DFT (r2SCAN) predicts that Ba2(BO3)Br (P-3m1) (temp. 300 K) has a median free path (heat carriers) of 24 nm, a median speed (heat carriers) of 1.9 km/s and a median lifetime (heat carriers) of 10 ps.

r2SCAN+SOC gives positive charge carriers (holes) in Ag2Sc2TiS6 (P-31m) (remark: The undoped crystal's own electrons and holes change the coefficient by 10 μV/K or more up to 10¹⁸ per cm³ at 600 K and up to 10¹⁹ at 900 K, and the second set's often at heavier doping and lower temperature too. Those values hang on the gap, and on giving electrons and holes the same relaxation time. r2SCAN usually makes a gap too narrow. HSE06 gives these bands a gap of 1.23 eV) a Seebeck coefficient at 300 K (doping 1e+18 per cm³) of 493 μV/K, a Seebeck coefficient at 300 K (doping 1e+19 per cm³) of 308 μV/K, a Seebeck coefficient at 300 K (doping 1e+20 per cm³) of 180 μV/K and a Seebeck coefficient at 300 K (doping 1e+21 per cm³) of 64 μV/K.

r2SCAN+rVV10 gives In2AlSb3 (I-4m2) a mean on site force constant (In) of 117 N/m, a mean on site force constant (Al) of 119 N/m and a mean on site force constant (Sb) of 136 N/m.

DFT (r2SCAN) gives TlY(SO4)2 (P-3m1) (remark: has imaginary modes) a most imaginary phonon frequency of -57 cm-1 and a highest phonon frequency of 1282 cm-1.

r2SCAN+rVV10 gives K2ZnSiSe4 (Fddd) (at 300 K) a median free path (heat carriers) of 4.1 nm, a median speed (heat carriers) of 1.5 km/s and a median lifetime (heat carriers) of 2.5 ps.

HSE06+SOC predicts that electron carriers in D024 TiNi3 has a Seebeck coefficient at 600 K (doping 1e+18 per cm³) of 19 μV/K, a Seebeck coefficient at 600 K (doping 1e+19 per cm³) of 19 μV/K, a Seebeck coefficient at 600 K (doping 1e+20 per cm³) of 18 μV/K and a Seebeck coefficient at 600 K (doping 1e+21 per cm³) of 12 μV/K.

r2SCAN+SOC gives Ag2AsPSe4 (P1) a undoped Seebeck coefficient (best conducting, 900 K) of -124 μV/K, a undoped Seebeck coefficient (second, 900 K) of -376 μV/K and a undoped Seebeck coefficient (third, 900 K) of -137 μV/K.

DFT (r2SCAN) gives U2ZrS5 (Pnma) (at 300 K) a frequency below which heat is carried (50%) of 37 cm-1 and a frequency below which heat is carried (90%) of 102 cm-1.

HSE06+SOC gives positive charge carriers (holes) in wurtzite-stannite Cu2MgSiS4 a highest power factor over relaxation time (with a coefficient of at least 100 microvolt per K, 300 K) of 6.9 ×10¹⁰ W/(m K² s).

r2SCAN+rVV10 predicts that InSe3 (P1) has an energy above hull of 63 meV/atom, a cohesive energy of 3.05 eV/atom and a density of 5.05 g/cm³.

r2SCAN+SOC gives positive charge carriers (holes) in Ba6Te2Se3S (C2/m) a Seebeck coefficient at 900 K (doping 1e+18 per cm³) of 662 μV/K, a Seebeck coefficient at 900 K (doping 1e+19 per cm³) of 465 μV/K, a Seebeck coefficient at 900 K (doping 1e+20 per cm³) of 274 μV/K and a Seebeck coefficient at 900 K (doping 1e+21 per cm³) of 116 μV/K.

r2SCAN+SOC predicts that positive charge carriers (holes) in Ca2Hf7O16 (R-3) has a Seebeck coefficient at 300 K (doping 1e+18 per cm³) of 672 μV/K, a Seebeck coefficient at 300 K (doping 1e+19 per cm³) of 474 μV/K, a Seebeck coefficient at 300 K (doping 1e+20 per cm³) of 276 μV/K and a Seebeck coefficient at 300 K (doping 1e+21 per cm³) of 87 μV/K.

r2SCAN+SOC gives electron carriers in cubic perovskite lanthanum gallate a Seebeck coefficient at 300 K (doping 1e+18 per cm³) of -492 μV/K, a Seebeck coefficient at 300 K (doping 1e+19 per cm³) of -297 μV/K, a Seebeck coefficient at 300 K (doping 1e+20 per cm³) of -123 μV/K and a Seebeck coefficient at 300 K (doping 1e+21 per cm³) of -30 μV/K.

r2SCAN+U gives Sc3MoO6 (R-3) a highest phonon frequency of 702 cm-1, a highest longitudinal phonon frequency at gamma of 701 cm-1, a mean phonon frequency of 369 cm-1, a Debye temperature of the mean phonon frequency of 709 K, a widest phonon gap of 18 cm-1 and a zero point energy of 68.7 meV/atom.

r2SCAN+SOC predicts that positive charge carriers (holes) in dicalcium aluminate (Fmmm) has a Seebeck coefficient at 300 K (doping 1e+18 per cm³) of 590 μV/K, a Seebeck coefficient at 300 K (doping 1e+19 per cm³) of 392 μV/K, a Seebeck coefficient at 300 K (doping 1e+20 per cm³) of 194 μV/K and a Seebeck coefficient at 300 K (doping 1e+21 per cm³) of 37 μV/K.

DFT (r2SCAN) gives Y3AgSiS7 (P63) an isochoric specific heat at 298 K of 0.427 J/(g K).

DFT (r2SCAN) predicts that Co5MnSe8 (F-43m) (remark: without LO-TO splitting) has a highest zone-center phonon of 288 cm-1.

DFT (r2SCAN) predicts that MoPt2-type VPt2 (Immm) (temp. 600 K) (remark: metallic, and in good metals electrons carry most of the heat; by PBEsol, their part is 55 W/(m K) at 300 K; the lattice part leaves out scattering by electrons, so may be too high) has a lattice thermal conductivity (a) of 6.4 W/(m K), a lattice thermal conductivity (b) of 3.5 W/(m K) and a lattice thermal conductivity (c) of 2.9 W/(m K).

DFT (r2SCAN) predicts that LiPr2(CN2)2F3 (C2/c) has a strongest Raman line of 1326 cm-1, a strongest Raman line percent of area of 11, a strongest Raman line efficiency of 96 ×10⁻⁹ per cm per sr, a total Raman efficiency of 900 ×10⁻⁹ per cm per sr and a mean electronic permittivity of 3.63.

r2SCAN+SOC gives B2 iron monosilicide (remark: The undoped crystal's own electrons and holes change the coefficient by 10 μV/K or more up to 10²¹ per cm³ at 300 K, up to 10²¹ at 600 K and up to 10²¹ at 900 K, and the second set's often at heavier doping and lower temperature too. Those values hang on the overlap, and on giving electrons and holes the same relaxation time) a undoped conductivity over relaxation time (300 K) of 110 ×10¹⁸ per Ω m s, a undoped conductivity over relaxation time (600 K) of 140 ×10¹⁸ per Ω m s and a undoped conductivity over relaxation time (900 K) of 160 ×10¹⁸ per Ω m s.

r2SCAN+rVV10 predicts that Ba5TeS4 (C2/m) (at 600 K) has a lattice thermal conductivity of 1.5 W/(m K), an isotopically pure lattice thermal conductivity of 1.5 W/(m K), a lattice thermal conductivity in 100 nm grains of 1.1 W/(m K), a lattice thermal diffusivity of 1.2 mm²/s, an isochoric heat capacity of 1.19 MJ/(m³ K) and a heat capacity weighted anharmonic linewidth percent of frequency of 6.8.

PBEsol+SOC predicts that cobalt ditelluride (P-3m1) has a resistivity rise at 300 K of 0.36 % per K, a resistivity at 77 K of 4.5 μΩ cm, a resistivity of 8nm wire along best of three axes at 300 K of 35 μΩ cm, a current weighted mean free path at 300 K of 6.5 nm, a Drude lifetime at 300 K of 9.8 fs and an electronic thermal conductivity by Wiedemann Franz at 300 K of 29 W/(m K).

r2SCAN+rVV10 and r2SCAN gives BaAg2SiSe2S2 (C2) a largest shear thickness coupling k2 of 0.6 %, a largest clamped film e31f of 0.22 C/m² and a largest harvesting figure of 0.41 GPa.

DFT (r2SCAN) predicts that LiLa2VO6 (P-1) (at 300 K) has a cubic forces at classical thermal displacements percent of harmonic of 15, a four phonon percent of heat carrying phonons scattering of 5 and a tunnelling percent of conductivity of 12.